Simulation summary

Calculations on ordered AlP₀.₅As₀.₅ (space group Cm) with GGA-PBEsol (remark: doubtful) yield a me* of 0.31 m0.
Calculations on moissanite-6H (SiC) (uniaxial strain ∥ [112̄0]: +1%) with GLLB-SC (remark: doubtful: the k-points may have missed a band edge, or a crossing of bands) yield a me* of 0.50 m0. In experiments on unstrained SiC (6H, P63mc), the electron mass is 0.69 m_e.
With GGA-PBE, we obtain for SrPbTiSnO6 (space group P4mm) (remark: doubtful) a me* of 0.73 m0.
With GGA-PBEsol, we obtain for ordered Ba₀.₅Sr₀.₅Zr₀.₅Ti₀.₅O₃ (space group Pmm2) (under biaxial strain of +1.5% in the (001) plane) a me* of 1.52 m0.
Calculations on YbMg₂SbBi (space group P3m1) with GGA-PBE yield a me* of 0.25 m0.
Calculations on CsKAgBiBr₆ (space group F4̄3m) with GGA-PBEsol yield a me* of 0.28 m0.
With PBE+D3, we obtain for magnesium thallium aluminum chloride (Mg₂TlAlCl₈) (space group Cmmm) (at 2 GPa) a me* of 0.57 m0.
Calculations on tetragonal BaTiO₃ (under biaxial strain of -1.5% in the (100) plane) with GGA-PBEsol yield a me* of 0.58 m0. In experiments on BaTiO3 (P4mm), the electron mass is 6.5 m_e (n-type).
Calculations on Li₂GeMoO₆ (space group R3̄) with GGA-PBEsol (remark: doubtful) yield a me* of 1.24 m0.
With GGA-PBE, we obtain for a freestanding sheet of ordered GeS₀.₅Se₀.₅ (+1.2% in-plane biaxial strain) (remark: doubtful) a me* of 0.21 m0.
Calculations on ordered Si₀.₅Ge₀.₅ (space group Imm2) (uniaxial strain ∥ [100]: +1.6%, transverse dimensions constant) with PW91 yield a me* of 0.27 m0.
Calculations on Zn₃SeTe₂ (space group P3m1) with GGA-PBE yield a me* of 0.11 m0.